Calculated properties

r2SCAN+rVV10 gives a free-standing (011) film of 7 cation layers cut from polar orthorhombic (Pca21) HfO2 (polar axis c, bare) (remark: not checked against measurements; includes the effect of the field from its faces' net charge; it may have no barrier to the lower form; only metastable) an excess stress per surface in the direction of the 5.22 Å cell edge (positive values tensile) of -1.37 N/m, a surface excess stress per side of the slab, at right angles to the 5.22 Å cell axis (negative if compressive) of 3.01 N/m and an excess shear stress per face along the 5.22 Å cell edge (absolute value) of 1.48 N/m.